{"compound": "Ru(0001) (clean surface)", "system": "HfCl4 adsorbed on a full inhibitor layer of ethanethiol (bound by EtSH → C2H5S* + ½ H2; 6.3 per nm²), less one molecule per cell,, A = 1.57 nm², P = 10 Pa", "method": "transition-state theory on r2SCAN+rVV10", "remark": "not checked against measurements; with estimated vibrations", "log₁₀ of the equilibrium fractional surface coverage of the undissociated molecule at 250 °C, reactions excluded": -10.4}
{"compound": "W(110) (clean surface)", "system": "tricarbonyl(trimethylenemethane)ruthenium adsorbed on a full inhibitor layer of acetylacetone (enol) (bound by Hacac → C5H7O2* + ½ H2; 2.7 per nm²), less one molecule per cell,, A = 1.48 nm², P = 10 Pa", "method": "transition-state theory on optB88-vdW//r2SCAN+rVV10", "remark": "not checked against measurements; with estimated vibrations", "log₁₀ of the equilibrium fractional surface coverage of the undissociated molecule at 250 °C, reactions excluded": 0.0}
{"compound": "methylated amorphous SiO2 (a model of SiOCH), with 2.8 Si-CH3 and 1.4 OH per nm²", "system": "MoF6 adsorbed, 1.45 nm² cell, gas at 10 Pa", "method": "transition-state theory on optB88-vdW//r2SCAN+rVV10", "remark": "not checked against measurements; one patch of a glass that a learned potential made; the slab may have a lower form", "log₁₀ of the equilibrium fractional surface coverage of the undissociated molecule at 250 °C, reactions excluded": -6.3}
{"compound": "OH-terminated amorphous Al₂O₃ (7.2 OH nm⁻²)", "system": "Mo(CO)6 adsorbed on a full inhibitor layer of butyltrihydroxysilane (bound by Si(nBu)(OH)3 + OH* → SiC4H11O3* + H2O; 3.6 per nm²), less one molecule per cell,, A = 1.11 nm², P = 10 Pa", "method": "transition-state theory on r2SCAN+rVV10", "remark": "not checked against measurements; one patch of a glass that a learned potential made; the reference layer relaxed to a lower form; the slab has a lower form; with estimated vibrations", "log₁₀ of the equilibrium fractional surface coverage of the undissociated molecule at 250 °C, reactions excluded": -6.4}